Simulation summary

| Compound | Symmetry | System | Theory | Remark | Result |
|---|---|---|---|---|---|
| KLa2TaS4O2 | No. 2 | - | MACE-MPA-0 (machine-learned potential) | - | bulk elastic modulus 50 GPa |
| CdBe2S2Se | No. 44 | +1.6% uniaxial strain along [100], other dimensions held | DFT-PBEsol | - | ε(0) 9.3 |
| SbO2At | No. 63 | +2% biaxial strain in the (001) plane | r2SCAN+D3(BJ) | - | atomic volume 20.8 Å³ per atom |
| stibnite Sb2S3 | Pnma | +4.5% biaxial strain in the (001) plane, other dimensions held | PET-OMat-S+D3(BJ) (machine-learned potential) | - | energy difference ΔE with respect to the unstrained lattice 21.14 meV/atom; direction-averaged in-plane stress σip (positive for tension) 2.879 GPa |
| ordered Mo0.75W0.25O2 | No. 221 | - | DFT-r2SCAN | - | E_form -1.93 eV/atom |
| Al3Sc2Au2Zn | No. 115 | - | DFT-PBEsol | - | lowest optical phonon frequency at Γ (imaginary shown as negative) 61.23 cm⁻¹ |
| ZrRuAuZn | No. 47 | - | DFT-PBEsol | - | intrinsic resistivity at 300 K 21.5 μΩ·cm |
| PtZnSi4N4 | No. 132 | - | DFT-HSE06 | - | calculated energy band gap 2.47 eV |
| BaSn2 | No. 194 | - | DFT-PBEsol | - | density of states within about 0.4 eV of the Fermi energy 0.340 states/eV per atom; ħω_p,ab 2.356 eV; directionally averaged resistivity–mean free path product 51.88 10⁻¹⁶ Ω m²; ρλ figure of merit for basal-plane transport 47.54 10⁻¹⁶ Ω m²; bulk resistivity × MFP, c direction 63.46 10⁻¹⁶ Ω m² |
| Cu2SnBr6 | No. 148 | at 4 GPa | rVV10 | without LO-TO splitting | ω_max(Γ) 218 cm⁻¹ |
| Pb4SnTe5 | C2/m | - | DFT-HSE06 | - | E_form -0.43 eV/atom |
| Tl3VSe4 | No. 217 | +4.5% biaxial strain in the (111) plane, other dimensions held | DFT-r2SCAN | - | lowest optical phonon frequency at Γ (imaginary shown as negative) 20.32 cm⁻¹; ε∞ (isotropic average) 7.271; n_avg (long-wavelength limit, mean over directions) 2.696 |